[transition-state theory on rev-vdW-DF2//r2SCAN+rVV10] methylated amorphous SiO2 (a model of SiOCH), with 2.8 Si-CH3 and 1.4 OH per nm², reaction C4H12NSi* + H2 → C4H13NSi + H* at a full inhibitor layer of bis(dimethylamino)dimethylsilane (bound by SiMe2(NMe2)2 + H* → SiC4H12N* + C2H7N; 0.7 per nm²), 1.45 nm² cell, gas at 10 Pa (remark: r2SCAN+rVV10 missed its lab check on layers' densities and losses; one patch of a glass that a learned potential made; the slab may have a lower form): Arrhenius activation energy of the reaction from the adsorbed state (250 °C) = 2.44 eV, log10 of the rate constant of the reaction from the adsorbed state in s⁻¹ (250 °C) = -13.8, log10 of the reverse rate constant in s⁻¹ (250 °C) = -0.9, log10 of the reaction probability per collision (250 °C) = -26.6